Calculated properties

A Ga atom (bonded to 4 O; 3.87 Å from the defect) at an O vacancy holding one H (charge +1; as H on metal; the missing O was bonded to 2 In and 2 Ga; nearest metals Ga at 2.1 Å, In at 2.2 Å, Ga at 2.4 Å, In at 2.9 Å and In at 3.4 Å) in amorphous InGaO_x (In/Ga = 1/1) was studied in r2SCAN (remark: not checked against measurements; a learned potential made the glass; the structure isn't a minimum in HSE06; without the cell's charged background, about 0.2 eV higher per unit of positive charge; with the core hole its sign may differ), where its initial-state ΔBE(Ga 1s) vs. the Ga mean in the defect-free film equals 0.37 eV and its initial-state contribution to the Ga 1s binding energy shift, referenced to the same atom with no defect present equals 0.06 eV. Within r2SCAN, a Ga atom (bonded to 5 O; 2.46 Å from the defect) at interstitial H (charge -1; as H on metal; nearest metals Ga at 1.7 Å, In at 2.1 Å, Ga at 2.5 Å, Ga at 3.1 Å and Ga at 3.4 Å) in amorphous InGaO_x (In/Ga = 1/2) (remark: not checked against measurements; a learned potential made the glass; usually not the lowest form at this charge; without the cell's charged background, about 0.2 eV higher per unit of positive charge; with the core hole its sign may differ) is found to have an initial-state ΔBE(Ga 1s) vs. the Ga mean in the defect-free film of -0.36 eV and an initial-state contribution to the Ga 1s binding energy shift, referenced to the same atom with no defect present of -0.01 eV. A Ga atom (bonded to 4 O; 3.90 Å from the defect) at interstitial H (charge -1; as H on metal; nearest metals In at 1.8 Å, In at 2.2 Å, Zn at 2.8 Å, In at 3.2 Å and Ga at 3.4 Å) in amorphous In-Ga-Zn oxide (In:Ga:Zn = 3:2:1) was studied in r2SCAN (remark: not checked against measurements; a learned potential made the glass; usually not the lowest form at this charge; without the cell's charged background, about 0.2 eV higher per unit of positive charge; with the core hole its sign may differ), where its initial-state ΔBE(Ga 1s) vs. the Ga mean in the defect-free film equals -0.06 eV and its initial-state contribution to the Ga 1s binding energy shift, referenced to the same atom with no defect present equals -0.08 eV. A Ga atom (bonded to 4 O; 3.10 Å from the defect) at an O vacancy (charge +2; the missing O was bonded to 3 Ga; nearest metals Ga at 1.9 Å, Ga at 2.8 Å, Ga at 2.9 Å, Ga at 3.1 Å and Ga at 3.6 Å) in amorphous GaZnO_x (Ga/Zn = 5/1) was studied in r2SCAN (remark: not checked against measurements; a learned potential made the glass; includes a lasting rearrangement of the glass; without the cell's charged background, about 0.2 eV higher per unit of positive charge; with the core hole its sign may differ), where its initial-state ΔBE(Ga 1s) vs. the Ga mean in the defect-free film equals -0.74 eV and its initial-state contribution to the Ga 1s binding energy shift, referenced to the same atom with no defect present equals -0.59 eV. A Ga atom (bonded to 4 O; 3.03 Å from the defect) at interstitial H (charge -1; as H on metal; nearest metals Ga at 1.5 Å, Ga at 3.0 Å, Ga at 3.0 Å, Ga at 3.2 Å and Ga at 3.3 Å) in amorphous InGaO_x (In/Ga = 1/5) was studied in r2SCAN (remark: not checked against measurements; a learned potential made the glass; usually not the lowest form at this charge; without the cell's charged background, about 0.2 eV higher per unit of positive charge; with the core hole its sign may differ), where its initial-state ΔBE(Ga 1s) vs. the Ga mean in the defect-free film equals -0.08 eV and its initial-state contribution to the Ga 1s binding energy shift, referenced to the same atom with no defect present equals -0.06 eV. Within r2SCAN, a Ga atom (bonded to 5 O; to 4 O without the defect; 2.98 Å from the defect) at interstitial H (charge -1; as a hydroxyl; nearest metals Ga at 2.4 Å, Ga at 2.4 Å, Ga at 2.6 Å, Ga at 2.9 Å and Ga at 3.0 Å) in amorphous Ga-Zn oxide (Ga:Zn = 2:1) (remark: not checked against measurements; a learned potential made the glass; metals trap two of the electrons; includes a lasting rearrangement of the glass; without the cell's charged background, about 0.2 eV higher per unit of positive charge; with the core hole its sign may differ) is found to have an initial-state ΔBE(Ga 1s) vs. the Ga mean in the defect-free film of -0.28 eV and an initial-state contribution to the Ga 1s binding energy shift, referenced to the same atom with no defect present of -0.43 eV. Within r2SCAN, a Ga atom (bonded to 4 O; 3.17 Å from the defect) at interstitial H (charge -1; as H on metal; nearest metals Ga at 1.7 Å, Ga at 1.9 Å, Ga at 2.8 Å, Ga at 3.2 Å and Ga at 3.3 Å) in a-Ga2O3 (remark: not checked against measurements; a learned potential made the glass; usually not the lowest form at this charge; without the cell's charged background, about 0.2 eV higher per unit of positive charge; with the core hole its sign may differ) is found to have an initial-state ΔBE(Ga 1s) vs. the Ga mean in the defect-free film of -0.12 eV and an initial-state contribution to the Ga 1s binding energy shift, referenced to the same atom with no defect present of -0.07 eV. A Ga atom (bonded to 5 O; 3.26 Å from the defect) at interstitial H (charge -1; as H on metal; nearest metals Zn at 1.7 Å, Zn at 1.7 Å, Zn at 3.2 Å, Ga at 3.3 Å and Ga at 3.3 Å) in amorphous GaZnO_x (Ga/Zn = 1/1) was studied in r2SCAN (remark: not checked against measurements; a learned potential made the glass; usually not the lowest form at this charge; without the cell's charged background, about 0.2 eV higher per unit of positive charge; with the core hole its sign may differ), where its initial-state ΔBE(Ga 1s) vs. the Ga mean in the defect-free film equals 0.16 eV and its initial-state contribution to the Ga 1s binding energy shift, referenced to the same atom with no defect present equals 0.15 eV.